Calculated properties

- the gas-phase dissociative electron attachment e⁻ + Cr(CO)4(SMe2) → Cr(CO)4⁻ + Me2S: ωB97M-V//ωB97X-D3(BJ) (remark: not checked against measurements) 0 K thermochemical threshold energy -0.11 eV
- OC(O)CC(O)O adsorbed on the Pt (111) facet: RPBE//rev-vdW-DF2 (remark: the same calculation in rev-vdW-DF2 missed its lab check) formation energy referenced to gas-phase H$_2$O, CH$_4$ and H$_2$ 8.41 eV
- WC (P$\bar{6}$m2), WC-type, [2$\bar{1}$$\bar{1}$0] tension under a constant hydrostatic tensile stress of 2 GPa, other stress components relaxed, stress and strain relative to the hydrostatic state: r2SCAN true stress at 30% tensile strain 66.1 GPa
- isolated neutral Os–Ir diatomic system, lowest-energy electronic solution found, vs. two non-interacting atoms: scalar-relativistic LDA (remark: not checked against measurements) interaction energy at a separation of 0.45 Å 7664.1 eV, interaction energy at a separation of 0.5 Å 5365.1 eV, interaction energy at a separation of 0.6 Å 2719.0 eV, interaction energy at a separation of 0.7 Å 1488.5 eV, interaction energy at a separation of 0.8 Å 848.9 eV, interaction energy at a separation of 0.9 Å 496.3 eV
- interstitial hydrogen in amorphous indium–gallium–tin–zinc oxide, In:Ga:Sn:Zn = 2:1:1:2, mean across sites: HISS (remark: a learned potential made the glass; not checked against measurements) conduction band minimum minus the (+1/-1) transition level (hydride centers only at charge -1) -0.69 eV
- AlN(10-10), with one NH2 on each top Al and one H on each top N, loss peak (mostly the N-H stretch of NH bonded to three Al) in the infrared difference spectrum (after less before, reacting groups only, field normal to the surface, 20 cm-1 line width) of the step N-H* + N-Hf(NH2)3* → (N)2Hf(NH2)2* + NH3 (earlier: HfCl4 binds at N-H and loses Cl as HCl, then NH3 replaces the grafted group's Cl with NH2, releasing HCl (three times)), 0.9 nm² cell: r2SCAN+rVV10 (remark: the product may have lower forms) vibrational frequency in the harmonic approximation 3410 cm-1
- (0001) surface of α-Al$_2$O$_3$, hydroxylated with 15.3 bridging OH per nm², reaction O-ZnEt* + H2O → O-Zn(OH)* + C2H6 (co-reactant's ligand exchange; following O-H* + ZnEt2 → O-ZnEt* + C2H6; the grafted Zn is bonded to one O and two OH of the surface), 1.37 nm² supercell: transition-state theory on rev-vdW-DF2//r2SCAN+rVV10 (remark: r2SCAN+rVV10 missed its lab check on barriers; the reference surface relaxed to a lower form) base-10 logarithm of the forward reaction rate (s⁻¹ per vacant site) for the gaseous reactant at 1 Torr and 100 °C -7.2, base-10 logarithm of the forward reaction rate (s⁻¹ per vacant site) for the gaseous reactant at 1 Torr and 200 °C -5.1, base-10 logarithm of the forward reaction rate (s⁻¹ per vacant site) for the gaseous reactant at 1 Torr and 300 °C -3.7, base-10 logarithm of the forward reaction rate (s⁻¹ per vacant site) for the gaseous reactant at 1 Torr and 400 °C -2.7, log10(k/s⁻¹) from the adsorbed state at 100 °C -4.8, log10(k/s⁻¹) from the adsorbed state at 200 °C -1.1
- outdiffusion of nitrogen at the NbSi$_2$(10$\bar{1}$2) surface with Si termination, 1.0 at./nm² of N, subsurface-to-surface migration between the most stable sites, starting depth up to 2.15 Å: r2SCAN+rVV10 + harmonic transition-state theory on rescaled rev-vdW-DF2 geometries and vibrations (remark: not checked against measurements) log₁₀ k (T = 200 °C, k in s⁻¹) 6.8, log₁₀ k (T = 300 °C, k in s⁻¹) 7.9, log₁₀ k (T = 400 °C, k in s⁻¹) 8.7
- gas-phase ion-pair formation e⁻ + GaMe3(thf) → GaMe3⁻ + THF⁺ + e⁻, thf: tetrahydrofuran: PBE0-D3(BJ)//ωB97X-D3(BJ) (remark: not checked against measurements) 0 K thermochemical threshold energy 9.75 eV
- the transition state of the gas-phase protolysis Ti(CH3)2Cp2 + HCOOH → Ti(HCOO)(CH3)2Cp + CpH, singlet path: ωB97X-D3(BJ) distance between the H and C atoms of the bond being made 1.41 Å, Mayer bond order between the bond-forming H and C atoms 0.46
- amorphous oxide with a metal composition of In:Ga:Zn = 1:1:2, O atom (bonded to 2 In and 2 Zn; 2.90 Å from the defect) at an O vacancy holding one H (charge +1; as H on metal; the missing O was bonded to 2 In and 2 Zn; nearest metals Zn at 1.7 Å, In at 2.2 Å, In at 2.5 Å, Zn at 2.7 Å and Ga at 3.2 Å): LAK on r2SCAN geometries (remark: such values missed their lab check; a learned potential made the glass) electric quadrupole coupling constant C_Q of the O-17 nucleus 2.23 MHz
- amorphous In-Zn oxide (In:Zn = 1:5), O atom (bonded to 4 Zn at 1.90 to 2.01 Å), defect-free, quenched sample 6: r2SCAN with semicore states (remark: such values missed their lab check; a learned potential made the glass) electric quadrupole coupling constant C_Q of the O-17 nucleus 0.96 MHz
- grain-boundary Si in fcc Cu (Σ27 symmetric tilt, (115) plane, [1$\bar{1}$0] axis), Cu substitutional site, 2.0 Å off the boundary plane, 1 solute/1.00 nm²: r2SCAN (remark: this method missed its lab check) energy change on moving the solute from a substitutional site in bulk Cu to the segregation site -0.06 eV
- gas-phase dissociative electron attachment e⁻ + Si(CH2SiMe3)F3 → SiF3⁻ + CH2SiMe3: CCSD(T)//ωB97X-D3(BJ) (remark: not checked against measurements) 0 K thermochemical threshold energy 2.04 eV
- clean AlAs(001)-c(4×4)β, reaction Si2H6(g) → SiH3* + SiH3* (dissociative adsorption) at the two atoms of one dimer (bare As and bare As), central dimer of the block, 1.28 nm² supercell: r2SCAN+rVV10 (remark: other bonds change too) length of the new Si-As bond in the product (shorter of two) 2.37 Å, length of the new Si-As bond in the product (longer of two) 2.43 Å
- amorphous In-Ga-Zn oxide (In:Ga:Zn = 1:3:2), O atom (bonded to 1 In and 2 Ga; 3.99 Å from the defect) at an O vacancy holding two H (charge +2; as one H on metal and a hydroxyl; the missing O was bonded to 2 Ga and 2 Zn; nearest metals Zn at 1.5 Å, Ga at 1.9 Å, Zn at 2.2 Å, Ga at 2.3 Å and Ga at 3.3 Å): HSE06 on r2SCAN geometries (remark: such values missed their lab check; a learned potential made the glass) electric quadrupole coupling constant C_Q of the O-17 nucleus 5.67 MHz
- [NbO(C$_3$H$_2$O$_4$)(C$_3$H$_3$O$_4$)(H$_2$O)$_2$](aq), distorted pentagonal bipyramidal, singlet, ligand bound by 4 carboxyl O, protonated at carboxyl O; ligand, in any protonation state: malonate: B3LYP-D4/C-PCM with no outer waters maximum harmonic vibrational wavenumber 3798 cm-1
- O vacancy near the a-SiO$_2$/monolayer-MoS$_2$ interface, 4.5 Å into the amorphous SiO2 from interface 1, total charge 0, reaction: Si-Si + H2 → Si-H + H-Si: HSE06+D3(BJ) (remark: one path at one site in one model; may include a change elsewhere in the stack; not checked against measurements) relative energy of the initial state (zero: separated neutral site and H$_2$ gas molecule) -0.14 eV, energy of the transition state with respect to the neutral site plus free H$_2$ 2.55 eV, energy of the final state with respect to the neutral site plus free H$_2$ -0.28 eV
- Ge-I, substitutional As impurity paired with a substitutional Bi impurity, minimum-energy configuration at every charge state: HSE06 (remark: the pair may not be bound) defect level E(+2/0) − E$_v$, hydrostatic strain with ΔV/V₀ = -1.5% 0.278 eV, defect level E(+2/0) − E$_v$, hydrostatic strain with ΔV/V₀ = +1.5% 0.306 eV, E$_v$-referenced +2/0 charge-state transition energy at -2% biaxial strain in the (001) plane, most favourable orientation 0.159 eV, E$_v$-referenced +2/0 charge-state transition energy at +2% biaxial strain in the (001) plane, most favourable orientation 0.131 eV, thermodynamic transition level (+2/0) relative to the valence band maximum, uniaxial stress along [110] giving -1% strain, energetically preferred orientation 0.211 eV, thermodynamic transition level (+2/0) relative to the valence band maximum, uniaxial stress along [110] giving +1% strain, energetically preferred orientation 0.248 eV
- gas-phase silylation Ni(Me-amd)2 + SiH4 → Ni(Me-amd)(SiH3) + HMe-amd, HMe-amd: N,N'-dimethylacetamidine, Me-amd: N,N'-dimethylacetamidinate: r2SCAN-D4//ωB97X-D3(BJ) (remark: not checked against measurements; the saddle lies below the separated products; part of the path wasn't followed, so the barrier may be higher) enthalpy barrier at 298 K with respect to the free reactants on the singlet potential energy surface 32.0 kJ/mol
- Mg/Sn co-doped zinc-blende GaN (4.17% Mg and 4.17% Sn, as fractions of cation sites), no applied stress, one SQS realization with cell contents Ga$_{44}$Mg$_2$Sn$_2$N$_{48}$: HSE06 on r2SCAN+rVV10 geometries (remark: this method missed its lab check) calculated E$_{gap}$ (counting any defect levels) 2.54 eV
- CH$_2$OH on EtCp-precovered Mo(110) (2.3 EtCp/nm²), surface cell area 1.75 nm²: optB88-vdW//rev-vdW-DF2 (remark: the same calculation in rev-vdW-DF2 missed its lab check on clean surfaces) formation energy referenced to gas-phase CH$_4$, H$_2$O and H$_2$ 0.80 eV
- step H$_2$* + F* → HF* + H* on Ru(0001) with a preadsorbed F coverage of 11.8 nm⁻², surface cell area 1.02 nm²: optB88-vdW//rev-vdW-DF2 (remark: the same calculation in rev-vdW-DF2 missed its lab check on clean surfaces' barriers) activation energy relative to the separately adsorbed reactants 0.73 eV
- rhombohedral LaAlO3 (R-3c), F migration by the vacancy mechanism, path: the lowest for long-range travel, on O's site, paired with a vacancy of O, charge +1: HSE06 (remark: rough, as the host's stress is far from linear; a rival form or path lies close; the pair may not be bound; an unconfirmed saddle; not checked against measurements) migration volume ΔV$_m$ = ∂E$_m$/∂P 7.0 Å³, strain derivative of the migration barrier for biaxial strain in the (001) plane (tensile positive) -16 meV/%, minimum strain derivative of the migration barrier over orientations, uniaxial stress along [100] (tensile strain positive) -65 meV/%, highest change in migration barrier per unit tensile strain over all orientations, uniaxial stress along [100] 30 meV/%